{"formula": "Nb5TaN6", "sg": "C2/m", "xc": "PET-MAD-S 1.6 (machine-learned potential)", "remark": "without LO-TO splitting", "highest optical phonon frequency at Γ [1/cm]": 586}